Task: estimate the HISS result for a Fe$_\text{V}$ center in V$_2$UO$_6$ (#162) (substitution level 1/6).
Answer: total spin moment m$_s$ of the cell 15 Bohr magnetons and maximum atom-resolved spin moment 4.109 Bohr magnetons

Task: estimate the r²SCAN result for a F$_\text{O}$ center in BiBa$_3$NaO$_6$ (#167) (substitution level 1/24).
Answer: total spin moment m$_s$ of the cell 1 Bohr magnetons and maximum atom-resolved spin moment 0.180 Bohr magnetons

Task: estimate the r²SCAN result for Cd substituting for In (site 2 of 2) in Sc3In2Al3N8 (R3m) (25% Cd) (remark: doubtful).
Answer: total spin moment m$_s$ of the cell 0.442 Bohr magnetons and maximum atom-resolved spin moment 0.420 Bohr magnetons

Task: estimate the GGA-PBEsol result for a Nb$_\text{Se}$ center in MgSeO$_4$ (#82) (substitution level 1/8).
Answer: total spin moment m$_s$ of the cell 1 Bohr magnetons and maximum atom-resolved spin moment 0.219 Bohr magnetons